Calculated properties

Within r2SCAN+rVV10, Ti3PdZn2 (P4mm) (remark: the magnetic order is undecided) is found to have a maximum on-site magnetic moment of 0.17 μB, a magnetization of 0.03 T, a modulus of the electron spin polarization P(EF) of 4 % and a FM stabilisation energy against the most favourable competing order of 0.0 meV per magnetic atom.
hexagonal Ba8Zn7TcC8O24F16 (P-6, No. 174) was studied in r2SCAN, where its maximum on-site magnetic moment equals 3.29 μB and its magnetization equals 0.07 T.